Computed values

Compound & Symmetry & Method & Result \\
\hline
Hf$_{2}$TaCo & No. 123 & r2SCAN meta-GGA & average volume of hafnium atoms by Bader partitioning 15.3 Å3; average volume of tantalum atoms by Bader partitioning 23.4 Å3; average volume of cobalt atoms by Bader partitioning 17.9 Å3 \\
CeMg2Si2-type BaPd$_{2}$As$_{2}$ & - & r2SCAN meta-GGA & average volume of barium atoms by Bader partitioning 26.2 Å3; average volume of palladium atoms by Bader partitioning 20.3 Å3; average volume of arsenic atoms by Bader partitioning 22.3 Å3 \\